Computed values

amorphous phase of In-Ga-Zn-O with 4:1:1 cation stoichiometry, O atom (bonded to 2 In and 1 Ga; 2.96 Å from the defect) at an O vacancy holding one H (charge +1; as H on metal; the missing O was bonded to 3 In and 1 Zn; nearest metals In at 2.2 Å, In at 2.3 Å, Zn at 2.5 Å, In at 2.6 Å and Ga at 3.3 Å) by r²SCAN (remark: such values missed their lab check; a learned potential made the glass) -> ¹⁷O quadrupole coupling C_Q (eQV_zz/h) 3.75 MHz, electric-field-gradient (EFG) asymmetry η 0.38
clean rutile GeO$_2$(110) surface, etch step CH2F2(g) → CH2F (on 1 O) + F (on 1 Ge) (CH2F2 breaking its C-F bond), cell area 1.07 nm² by rev-vdW-DF2//r2SCAN+rVV10 (remark: not checked against measurements; sensitive to the slab's thickness) -> E(TS) − E(adsorbed reactants) 1.20 eV, E(TS) − E(separated reactants) 0.58 eV, reverse barrier height 2.28 eV, effective activation energy E$_a$,eff (greatest rise from any state to any later state) 1.20 eV
Ni(CH$_2$CHCH$_2$)$_2$* + H* → Ni(CH$_2$CHCH$_2$)* + CH$_3$CHCH$_2$* on Al/Ni-terminated NiAl(110) with 10.7 H·nm⁻² preadsorbed, supercell area of 0.94 nm² by harmonic transition-state theory on rev-vdW-DF2 (remark: this method missed its lab check on clean surfaces' barriers; the layer rearranges into a higher form than its reference, and a lower one may exist; may be too fast, as any rise to the separated fragments isn't counted) -> base-10 logarithm of the per-site forward rate constant in s⁻¹ at 200 °C and unit coverages 3.9, base-10 logarithm of the per-site forward rate constant in s⁻¹ at 300 °C and unit coverages 5.7, base-10 logarithm of the per-site forward rate constant in s⁻¹ at 400 °C and unit coverages 6.9
adsorbed F atom on HfN(100) with mixed Hf–N termination by RPBE//rev-vdW-DF2 (remark: the same calculation in rev-vdW-DF2 missed its lab check on binding energies) -> ΔG$_{ads}$ (harmonic approximation, 200 °C, 10 Pa) -4.98 eV, ΔG$_{ads}$ (harmonic approximation, 300 °C, 10 Pa) -4.77 eV, ΔG$_{ads}$ (harmonic approximation, 400 °C, 10 Pa) -4.57 eV